Computed values

| crystal | space group | case | method | remark | result |
|---|---|---|---|---|---|
| MnRhPdGe | I-4m2 | - | r²SCAN + spin-orbit coupling | - | magneto-crystalline anisotropy energy density K_MCA 0.32 MJ/m³; anisotropy energy E_ani 0.11 meV per magnetic atom |
| Bi3AsTe6 | R3m | electrons | r²SCAN + spin-orbit coupling | The undoped crystal's own electrons and holes change the coefficient by 10 μV/K or more up to 10¹⁹ per cm³ at 300 K, up to 10¹⁹ at 600 K and up to 10²⁰ at 900 K, and the second set's often at heavier doping and lower temperature too. Those values, of which some even have their sign reversed, hang on the gap, and on giving electrons and holes the same relaxation time. r2SCAN usually makes a gap too narrow. HSE06 gives these bands a gap of 0.07 eV | thermopower at 900 K for a doping level of 1e+18 cm⁻³ -13 μV K⁻¹; thermopower at 900 K for a doping level of 1e+19 cm⁻³ -29 μV K⁻¹ |
| scheelite-type KTcO4 | - | vanadium on the Tc site | r²SCAN with HSE06 band edges | - | classical ΔE_b for nonradiative electron capture at charge +1 0.44 eV |
| Li2AgOsCl8 | P-1 | - | r²SCAN+rVV10 | - | V_zz(Os) -13.4 ×10²¹ V/m²; η of the EFG at Os 0.30; magnitude of e²qQ/h at the Os site 278 MHz; maximum osmium nuclear quadrupole resonance (NQR) frequency 141 MHz |
| Zr2TiCo3 | Imma | - | r²SCAN + spin-orbit coupling | - | magneto-crystalline anisotropy energy density K_MCA 0.044 MJ/m³; anisotropy energy E_ani 0.0085 meV per magnetic atom |
| rhombohedral GaF3 | - | Mg on the Ga site (Mg_Ga), at the chemical potential limit most favorable to the defect | r²SCAN with HSE06 band edges | further charges may be stable | formation energy in the 0 charge state with the Fermi level at the valence band maximum 1.10 eV |
| Nb4AuC2As | P-6m2 | - | r2SCAN | - | V_zz(Au) -32.7 ×10²¹ V/m²; η of the EFG at Au 0.00; magnitude of e²qQ/h at the Au site 433 MHz; maximum gold nuclear quadrupole resonance (NQR) frequency 216 MHz; V_zz(C) 0.09 ×10²¹ V/m² |
| Sc2Mn3Ir | C2/m | - | r2SCAN | - | stiffness coefficient c44 79.6 GPa; stiffness coefficient c55 75.5 GPa; stiffness coefficient c66 58.3 GPa; stiffness coefficient c15 -20.0 GPa; stiffness coefficient c25 10.7 GPa; stiffness coefficient c35 -1.3 GPa |
| MgCrIr2 | P4/mmm | - | r²SCAN + spin-orbit coupling | - | magneto-crystalline anisotropy energy density K_MCA 1.12 MJ/m³; anisotropy energy E_ani 0.39 meV per magnetic atom |
| Ti2PdPt | P4/mmm | - | r2SCAN | - | antiferromagnetic transition temperature 133 K; Curie-Weiss temperature θ_CW 240 K |
| B2S3 | P2_1/c | mobile electrons | r²SCAN + spin-orbit coupling | - | thermopower at 900 K for a doping level of 1e+18 cm⁻³ -635 μV K⁻¹; thermopower at 900 K for a doping level of 1e+19 cm⁻³ -437 μV K⁻¹; thermopower at 900 K for a doping level of 1e+20 cm⁻³ -241 μV K⁻¹; thermopower at 900 K for a doping level of 1e+21 cm⁻³ -70 μV K⁻¹ |
| BaY2Mg9 | R-3m | - | r2SCAN | metallic, and in good metals electrons carry most of the heat | K/μ 1.55; longitudinal elastic wave velocity (v_l) 4.99 km s⁻¹; transverse acoustic velocity 2.94 km s⁻¹; Debye velocity 3.26 km s⁻¹; T_Debye 321 K; minimum lattice thermal conductivity 0.66 W/(m·K) |